* Ag4Br3Cl (Pm-3m, #221): B3LYP (remark: doubtful: it includes the strain energy of another functional's geometry) energy of mixing from AgCl and AgBr in the Fm-3m structure 3.323 meV/atom